AM05 run on monoclinic BaIn4Bi2 in C2/m finished: computed energy gap = 0.0 eV
r2SCAN+rVV10 run on SnPb3F4Br4 in Cm, +1.6% uniaxial strain along [010] (remark: doubtful: the cells may differ in a second way, such as a distortion that only some of them made, so their differences needn't come from the stated change) finished: energy relative to the unstrained structure = 1.048 meV per atom, uniaxial stress σ (positive in tension) = 1.028 GPa
HISS run on tetragonal dilead silicate in I4/mmm (remark: without LO-TO splitting) finished: highest-frequency Γ mode without LO–TO splitting = 740 cm-1
LDA run on tetragonal CsAgPo in P4/nmm, biaxial ε∥ = +1%, (001) plane (remark: without LO-TO splitting) finished: highest-frequency Γ mode without LO–TO splitting = 98 cm-1